## aq. reaction producing H2O + Si(OH)2(PH2)(SiH3) from H2O2 + SiH(OH)(PH2)(SiH3), 1 M undissociated species in pure water, implicit solvent only
r²SCAN-D4/SMD//B3LYP-D4 results
remark: checked against only a few measurements
reaction free energy at 25 °C: -433.1 kJ/mol

## the gas-phase ligand exchange GaF3 + SiH2Cl2 → GaHF2 + SiHCl2F
transition-state theory with Eckart tunneling on PW6B95-D3(BJ)//ωB97X-D3(BJ) results
remark: not checked against measurements
log10 rate constant (cm3 molecule-1 s-1, 100 °C, high-P limit): -15.0
log10 rate constant (cm3 molecule-1 s-1, 200 °C, high-P limit): -14.9
log10 rate constant (cm3 molecule-1 s-1, 300 °C, high-P limit): -14.8
log10 rate constant (cm3 molecule-1 s-1, 400 °C, high-P limit): -14.7

## V_O + 2 F near the a-Al2O3/a-SiO2 interface, 0.6 angstroms inside the Al2O3 (amorphous) from interface 1
HSE06 results
remark: one site in one model; not checked against measurements
binding energy (positive if bound) relative to 2 separate atoms of interstitial F 4.7 Å into the amorphous SiO2, Fermi level at mid-gap of amorphous Al2O3: 5.87 eV
BE (positive if bound) vs. 2 separate interstitial F 4.7 Å into a-SiO2, EF set at the a-Al2O3 CBM: 0.44 eV

## SiOCN glass (H atomic fraction 11%, model stoichiometry Si40O40N18C10H14), one H2O molecule, at the diffusion bottleneck of one supercell, ring containing 8 Si, 1 C, 2 N and 5 O, centred 2.09 Å from the nearest atom of the undistorted network, closest approach H···O 1.72 Å
transition-state theory on r²SCAN+rVV10 results
remark: not checked against measurements; the glass is a bond-switching model; for the intact gas, which may also react with the glass; uncertain by an order of magnitude or more; a real film may be far more permeable
log10 permeability coefficient (mol m⁻¹ s⁻¹ Pa⁻¹) for that cell at 200 °C, dilute gas: -14.5
log10 permeability coefficient (mol m⁻¹ s⁻¹ Pa⁻¹) for that cell at 400 °C, dilute gas: -14.7

## gas-phase DEA reaction GaOI + e⁻ → GaO + I⁻
CCSD(T)//ωB97X-D3(BJ) results
remark: not checked against measurements
0 K thermochemical limit for the reaction: -0.37 eV

## amorphous In-Ga mixed oxide with a molar In-to-Ga ratio of 2:1, In atom (bonded to 6 O; 2.57 Å from the defect) at interstitial H (charge -1; as H on metal; nearest metals In at 1.8 Å, In at 2.2 Å, Ga at 2.3 Å, In at 2.6 Å and Ga at 3.5 Å)
HSE06 on r²SCAN geometries results
remark: such values missed their lab check, which had only other elements; a learned potential made the glass; usually not the lowest form at this charge
¹¹⁵In quadrupolar coupling constant C_Q: -337 MHz

## bare copper(111), reaction [C8H20NSi]* + HfCp(NMe2)3 → NMe2* + [C8H20NSi]Hf(C5H5)(NMe2)2* (HfCp(NMe2)3 = (cyclopentadienyl)tris(dimethylamido)hafnium) at a full inhibitor layer of butyl(dimethylamino)dimethylsilane (bound by SiMe2(nBu)(NMe2) → SiC8H20N* + ½ H2; 1.3 per nm²), less one molecule per cell,, 10 Pa gas pressure, 1.48 nm² cell
transition-state theory on r²SCAN+rVV10 results
remark: not checked against measurements; from a constrained structure, not a true saddle; with estimated vibrations
log10(A / s⁻¹) for the reaction from the adsorbed state at 250 °C: 12.7
log10 of the first-order rate constant for reaction of the adsorbed species, in s⁻¹, at 250 °C: -13.1

## amorphous Si2N2O surface model with NH2, OH and NH groups at respective areal densities of 1.7, 3.4 and 3.4 nm⁻², reaction O-H* + HfCp(NMe2)3 → O-Hf(C5H5)(NMe2)2* + HNMe2 (HfCp(NMe2)3 = (cyclopentadienyl)tris(dimethylamido)hafnium), 10 Pa gas pressure, 1.18 nm² cell
transition-state theory on r²SCAN+rVV10 results
remark: this method missed its lab check on sticking probabilities; its edge-sharing tetrahedra may be unusually reactive; one patch of a glass that a learned potential made; the slab has a lower form
lg(r_net / s⁻¹) per site, competing pathways excluded, T = 150 °C: 4.1
lg(r_net / s⁻¹) per site, competing pathways excluded, T = 250 °C: 4.1
lg(r_net / s⁻¹) per site, competing pathways excluded, T = 350 °C: 3.8
lg(r_net / s⁻¹) per site, competing pathways excluded, T = 450 °C: 3.1

## hydroxylated m-ZrO2(-111), bridging OH coverage 4.5 nm⁻², reaction O-[C5H13O2Si]* + Ru(EtCp)2 → O-Ru(EtCp)* + [C5H13O2Si]EtCp* (Ru(EtCp)2 = bis(ethylcyclopentadienyl)ruthenium) at a full inhibitor layer of trimethoxy(propyl)silane (bound by Si(nPr)(OMe)3 + H* → SiC5H13O2* + CH4O; 2.3 per nm²), less one molecule per cell,, 1.33 nm² supercell
optB88-vdW//r²SCAN+rVV10 results
remark: not checked against measurements
ETS relative to the separated reactants: 2.36 eV
Ea from the adsorbed state: 3.81 eV
reaction energy from the separated reactants to the adsorbed products: 2.21 eV

## amorphous 1:1:4 indium-gallium-zinc oxide, Zn atom (bonded to 4 O at 1.92 to 2.05 Å), defect-free quenched configuration #3
LAK on r²SCAN geometries results
remark: such values missed their lab check; a learned potential made the glass
⁶⁷Zn quadrupole coupling constant (C_Q): 16.0 MHz

## I⁻ + TaO2⁺ ion-pair channel of gas-phase TaO2I under electron impact
B2GP-PLYP-D3(BJ)//ωB97X-D3(BJ) results
remark: not checked against measurements
0 K thermochemical limit for the reaction: 8.94 eV

## an O vacancy near the interface of amorphous Al2O3 on amorphous InGaZn4O7, 1.4 Å into the amorphous InGaZn4O7 from interface 2, total charge 0, reaction: the O vacancy + H2 → 2 H on its cations
r²SCAN+rVV10 + transition-state theory with a kT/h prefactor results
remark: one path at one site in one model; not checked against measurements
decadic logarithm of the ZPVE-corrected rate constant of the reverse reaction in s⁻¹ at 125 °C: -1.9
decadic logarithm of the ZPVE-corrected rate constant of the reverse reaction in s⁻¹ at 400 °C: 4.4

## orthorhombic NiSi (Pnma), interstitial W atom
optB86b-vdW on r²SCAN geometries results
remark: not checked against measurements; it pushes an atom of Ni off its site
solution energy of W relative to bulk W: 2.53 eV

## CH2NH2(ads) → CH2NH(ads) + H(ads) on Si-terminated tetragonal MoSi2(112)
r²SCAN+rVV10//rev-vdW-DF2 results
remark: not checked against measurements
surface reaction energy ΔE, each adsorbate in its own cell: -0.32 eV

## gas-phase reaction ReO2Br⁻ → ReOBr + O⁻
ωB97M-V//ωB97X-D3(BJ) results
remark: not checked against measurements
reaction energy for dissociation at 0 K: 7.73 eV

## amorphous Si3N4 bearing 4.3 fluorine atoms and 4.3 NH groups per square nanometer, reaction MoF6 → MoF5* + F* (opening one of the surface's Si-N bonds), 10 Pa gas pressure, 1.16 nm² cell
transition-state theory on HSE06-D3(BJ)//r²SCAN+rVV10 results
remark: r2SCAN+rVV10 missed its lab check on sticking probabilities; a higher saddle may lie on the way; its edge-sharing tetrahedra may be unusually reactive; no saddle was found; one patch of a glass that a learned potential made; the product can fall back, so it assumes a further step that takes 1 s; the slab has a lower form
lg(r_net / s⁻¹) per site, competing pathways excluded, T = 150 °C: 0.4
lg(r_net / s⁻¹) per site, competing pathways excluded, T = 250 °C: -2.1
lg(r_net / s⁻¹) per site, competing pathways excluded, T = 350 °C: -3.7
lg(r_net / s⁻¹) per site, competing pathways excluded, T = 450 °C: -4.9